compound; space group; system; functional; surface energy σ [J/m2]
Nb2CP MAX phase; -; (20-21)-oriented surface; GGA-PBEsol; 2.26
Cd2Ge2As3N; C2; (101) surface; r²SCAN; 0.61
Mg3Ga2Se6; R3; (11-20)-oriented surface; r²SCAN; 0.42
TiNb2C2; R-3m; (0001)-oriented surface; r²SCAN; 2.68
Ti2GaGe3; Amm2; (110)-oriented surface; r²SCAN; 1.35
ZrNiGa; P-62m; (0001)-oriented surface, treated as non-magnetic; r²SCAN; 2.14
NaBiF4 (sodium bismuth fluoride); P4/mmm; (102)-oriented surface; r²SCAN; 0.40
barite-type barium selenate; -; (110)-oriented surface; r²SCAN; 0.47